Calculated properties

O⁻ + ClO⁺ ion-pair channel of gas-phase ClO<sub>2</sub> under electron impact; CCSD(T)//ωB97X-D3(BJ) (remark: not checked against measurements); thermochemical threshold at 0 K 11.83 eV